Task: estimate the evGW0@r²SCAN result for Pb3SnTe4 (Cmmm).
Answer: calculated band-gap energy 0.5 eV

Task: estimate the PBEsol result for Y2Pt6B (Fm-3m, No. 225) (remark: without LO-TO splitting).
Answer: highest-frequency Γ mode without LO–TO splitting 534 cm⁻¹

Task: estimate the r²SCAN result for AlYGaSn (Pmmm, No. 47).
Answer: formation energy -0.5 eV atom⁻¹

Task: estimate the PBEsol+DMFT result for Fe2BiSbO8 (Immm, No. 71) (uniaxially strained by +2.4% along [100], zero transverse strain).
Answer: largest screened d-shell local moment in the paramagnetic phase 4.712 Bohr magnetons and largest unscreened (instantaneous) d-shell local moment 4.740 Bohr magnetons

Task: estimate the HSE06 result for Mn3Sn (Pm-3m, No. 221) (remark: not the ground state).
Answer: formation energy 0.0 eV atom⁻¹

Q: What does PBEsol give for dititanium nitride (Pnnm, No. 58) (lattice parameters set to Zr2N values)?
A: The bulk resistivity at room temperature is 85 micro-ohm cm.

Q: What does PBEsol give for HfSn2GeO8 (C2/m, No. 12)?
A: The polycrystalline shear wave velocity is 3.655 km/s and the ΘD (elastic) is 537.6 K.

Task: estimate the HSE06 result for Lu4CS3 (I4/mmm).
Answer: volume per atom 19 Å^3/atom

Q: What does LDA give for Ta2Nb3VN6 (P-6m2, No. 187)?
A: The near-Fermi-level density of states (DOS, window half-width ≈ 0.4 eV) is 0.284 states/eV per atom.

Q: What does r²SCAN give for Rb2CdZnP2 (P-6m2, No. 187)?
A: The volume per atom is 28 Å^3/atom.

Task: estimate the r²SCAN result for Ru2GaAl (P4/mmm).
Answer: C13 168.3 GPa, C33 340.5 GPa, C44 132.8 GPa, Poisson's ratio νH in the Hill approximation 0.287, longitudinal wave velocity of the polycrystalline aggregate 6.362 km/s and polycrystalline shear wave velocity 3.477 km/s

Task: estimate the PBEsol result for HgSc4As4S (R3m, No. 160).
Answer: average electron effective mass 0.36 m0